We ran ωB97M-V/SMD//B3LYP-D4 on the aqueous oxidation of the Ge-H bond of GeH(GeH3)2-H (a cluster model of germanium) by H2O2 with HCl (3 further explicit waters, etchant at 1 mol/L, its parts already together, one-step oxidation) (remark: this method missed its lab check; B3LYP-D4 and ωB97M-V disagree, so the saddle may be misplaced; ωB97M-V's barriers for Ge and SiGe are far above those from measured etch rates) and found that its Gibbs energy barrier at 25 °C (largest rise from the reactants or any minimum reached first) is 126.4 kJ/mol and its log10 of the Eyring rate per bond in s⁻¹ (25 °C, 1 mol/L of preassociated etchant) is -9.3.

When the aqueous cleavage of the Si-F bond of Si(OSiH3)3-F (a cluster model of fluorinated SiO2) by NH3 (3 further explicit waters, etchant at 1 mol/L, associative path) is calculated with ωB97M-V/C-PCM//B3LYP-D4 (remark: this method missed its lab check), the Gibbs energy barrier at 25 °C (largest rise from the reactants or any minimum reached first) is 99.5 kJ/mol and the log10 of the Eyring rate per bond in s⁻¹ (25 °C, 1 mol/L of etchant) is -4.6.

We ran ωB97M-V/C-PCM//B3LYP-D4 on the aqueous cleavage of the Si-N bond of Si(OSi(OH)3)(OH)2-NHSiH3 (a cluster model of nitride with silica on it) by HF (3 further explicit waters, etchant at 1 mol/L, associative path) (remark: this method missed its lab check; ωB97M-V's Si-N barriers are far below those from measured etch rates) and found that its Gibbs energy barrier at 25 °C (largest rise from the reactants or any minimum reached first) is 36.8 kJ/mol and its log10 of the Eyring rate per bond in s⁻¹ (25 °C, 1 mol/L of etchant) is 6.3.

When Ga(OH)2(H2O)–AsH2 + H2O (aqueous Ga–As cleavage, GaAs cluster model) (4 further explicit waters, in pure water, hydrolysis) is calculated with ωB97M-V/SMD//B3LYP-D4 (remark: this method missed its lab check; the metal has fewer neighbors than in many solids, so may react far more easily than its film; the metal may hold too few waters; ωB97M-V's barriers on metals are below measured ones), the Gibbs energy barrier at 25 °C (largest rise from the reactants or any minimum reached first) is 81.2 kJ/mol and the log10 of the Eyring rate per bond in s⁻¹ (25 °C, in pure water) is -1.4.

When the attack of aqueous HF on SiH(GeH3)2–H (molecular model of SiGe) with Si–H bond rupture (3 further explicit waters, etchant at 1 mol/L, associative path) is calculated with PBE0-D3(BJ)/SMD//B3LYP-D4 (remark: this method missed its lab check), the Gibbs energy barrier at 25 °C (largest rise from the reactants or any minimum reached first) is 79.8 kJ/mol and the log10 of the Eyring rate per bond in s⁻¹ (25 °C, 1 mol/L of etchant) is -1.2.

We ran ωB97M-V/C-PCM//B3LYP-D4 on the hydrolysis of the B–F bond in [B(OH)F2–F]⁻ by H2O in aqueous solution (3 further explicit waters, in pure water, dissociative path) (remark: this method missed its lab check; rough, as its top isn't a saddle) and found that its Gibbs energy barrier at 25 °C (largest rise from the reactants or any minimum reached first) is 95.3 kJ/mol and its log10 of the Eyring rate per bond in s⁻¹ (25 °C, in pure water) is -3.9.

We ran ωB97M-V/C-PCM//B3LYP-D4 on the etch reaction of SiH2(SiH3)-SiH3 with NH4⁺/F⁻ (silicon cluster model, Si-Si bond breaking, aqueous) (3 further explicit waters, etchant at 1 mol/L, its parts already together, associative path) (remark: this method missed its lab check) and found that its Gibbs energy barrier at 25 °C (largest rise from the reactants or any minimum reached first) is 104.4 kJ/mol and its log10 of the Eyring rate per bond in s⁻¹ (25 °C, 1 mol/L of preassociated etchant) is -5.5.

When Si–O scission in Si(OH)3-OH by HCl(aq) (3 further explicit waters, etchant at 1 mol/L, its parts already together, an alternative to the lowest path found, direct path with no adduct) is calculated with ωB97M-V/SMD//B3LYP-D4 (remark: this method missed its lab check), the Gibbs energy barrier at 25 °C (largest rise from the reactants or any minimum reached first) is 71.9 kJ/mol.

When the rupture of the Si–N linkage of Si(OH)3-N(SiH3)2, a molecular model of silicon nitride, by HF together with acetic acid in aqueous medium (3 further explicit waters, etchant at 1 mol/L, its parts already together, associative path) is calculated with PBE0-D3(BJ)/SMD//B3LYP-D4 (remark: this method missed its lab check; ωB97M-V's Si-N barriers are far below those from measured etch rates), the Gibbs energy barrier at 25 °C (largest rise from the reactants or any minimum reached first) is 64.8 kJ/mol and the log10 of the Eyring rate per bond in s⁻¹ (25 °C, 1 mol/L of preassociated etchant) is 1.4.

When the Si-O bond-breaking step in wet etching of low-k SiCOH (modeled by the Si(CH3)(OH)2-OSiH3 cluster) by H3PO4 in water (3 further explicit waters, etchant at 1 mol/L, associative path) is calculated with PBE0-D3(BJ)/SMD//B3LYP-D4 (remark: this method missed its lab check), the Gibbs energy barrier at 25 °C (largest rise from the reactants or any minimum reached first) is 82.2 kJ/mol and the log10 of the Eyring rate per bond in s⁻¹ (25 °C, 1 mol/L of etchant) is -1.6.

When the aqueous etch step in which HF2⁻ breaks the Si-N bond of Si(OH)2-NH in silicon nitride modeled as the ring cluster Si(OH)2NH(SiH2NH)3 (3 further explicit waters, etchant at 1 mol/L, an alternative to the lowest path found, associative path) is calculated with PBE0-D3(BJ)/SMD//B3LYP-D4 (remark: this method missed its lab check; ωB97M-V's Si-N barriers are far below those from measured etch rates), the Gibbs energy barrier at 25 °C (largest rise from the reactants or any minimum reached first) is 65.7 kJ/mol.

We ran PBE0-D3(BJ)/SMD//B3LYP-D4 on NH4⁺-assisted cleavage by F⁻ of the Si–O bond in a Si(OH)2F-OSiH3 cluster representing SiO2 in water (3 further explicit waters, etchant at 1 mol/L, its parts already together, associative path) (remark: this method missed its lab check) and found that its Gibbs energy barrier at 25 °C (largest rise from the reactants or any minimum reached first) is 60.5 kJ/mol and its log10 of the Eyring rate per bond in s⁻¹ (25 °C, 1 mol/L of preassociated etchant) is 2.2.